amorphous Co69B16Fe15; r2SCAN meta-GGA (remark: a learned potential made the glass); isochoric specific heat capacity from harmonic phonons at 100 K: 0.228 J g⁻¹ K⁻¹; isochoric specific heat capacity from harmonic phonons at 150 K: 0.320 J g⁻¹ K⁻¹; isochoric specific heat capacity from harmonic phonons at 200 K: 0.374 J g⁻¹ K⁻¹; isochoric specific heat capacity from harmonic phonons at 250 K: 0.408 J g⁻¹ K⁻¹; isochoric specific heat capacity from harmonic phonons at 300 K: 0.429 J g⁻¹ K⁻¹; isochoric specific heat capacity from harmonic phonons at 400 K: 0.454 J g⁻¹ K⁻¹